Ti3Pt5Ag4 (Cm) by LDA => computed band gap 0.0 eV
Br2 Pb3 S2, slab model of the (001) surface, ~8 Å thick, indexed on the ordered crystal's axes, outermost Br replaced by I by MS-B86bl => computed band gap 1.9 eV
NbMo5 (C2/m), (010) surface, 4.5 Å film by r2SCAN+SOC => computed band gap 0.0 eV
La4 N2 O3 (C2/m, monoclinic), (010) surface, 3.7 Å thick film by HSE06 => computed band gap 2.1 eV
Au1 Cu1 Ge2 Sr1 (I-4m2, tetragonal), (100) surface, 8.7 Å thick film by HSEsol => computed band gap 0.0 eV
Ba2 Li3 N4 Nb1 (C2/c, monoclinic), (001) surface, 19.1 Å thick film by HSE06 => computed band gap 2.4 eV
Ag1 La1 Y1 Zn1 (F-43m, cubic) by HSE06 => computed band gap 0.0 eV
Mo3 Ti5 (P4/mmm, tetragonal), (110) surface, 9.0 Å thick film by LDA => computed band gap 0.0 eV [expt.: bulk Ti0.625Mo0.375 (alloy, bcc, Im-3m): band gap = 0 eV (a metal, no gap)]
Rb2PBr5 (I4mm), (100) surface, 15.4 Å film by HSE06 => computed band gap 3.3 eV
Al1 Ba2 Pt2 (R-3m, rhombohedral), (11-20) surface, 8.7 Å thick film by r2SCAN+D3(BJ) => computed band gap 0.0 eV
Hf1 Mn2 O8 W1 (Cmmm, orthorhombic), (010) surface, 7.0 Å thick film by HSE06 (remark: not the ground state) => computed band gap 3.0 eV
CoTeI (C2/m), sheet, 3 layers by rVV10 => computed band gap 0.3 eV
C1 In1 Nb1 Ta1 (P-6m2, hexagonal) by HSE06 => computed band gap 0.0 eV
Mg4 Ni1 O5 (C2/m, monoclinic), (100) surface, 17.1 Å thick film by HSE06 => computed band gap 0.5 eV
beta-As2Te3 (R-3m), sheet, 2 layers by HISS+SOC => computed band gap 0.7 eV [expt.: bulk As2Te3 (C2/m): band gap = 1.0 eV (298 K)]
NdO2 (C2/m), (010) surface, 4.0 Å film by HISS => computed band gap 5.0 eV